DFT results

Calculations on ZnAlSbTe in Pmm2 with r²SCAN+rVV10 yield a net moment of 0.00 μB per atom.

With HSE06+D3, we obtain for the sodium platinum selenide Na₂PtSe₂ in Cmc2₁, orthorhombic a net moment of 0.00 μB per atom.

With DFT-r2SCAN, we obtain for the barium silver fluoride BaAg₃F₆ in Cmmm, orthorhombic (remark: the magnetic order is undecided) a net moment of 0.10 μB per atom.

Calculations on the strontium hafnium oxide Sr₄Hf₃O₁₀ in I4/mmm, tetragonal with DFT-r2SCAN yield a net moment of 0.00 μB per atom.

Calculations on elpasolite-type Rb₂NaAlF₆ with DFT-r2SCAN yield a net moment of 0.00 μB per atom.

Calculations on CoSn₈ intermetallic in P6̄2m, hexagonal with DFT-r2SCAN yield a net moment of 0.00 μB per atom.

With r²SCAN+U, we obtain for Li3FeAl2O6 in C2/m a net moment of 0.00 μB per atom.

Calculations on hexagonal yttrium oxide in P3̄m1, trigonal with DFT-r2SCAN yield a net moment of 0.00 μB per atom.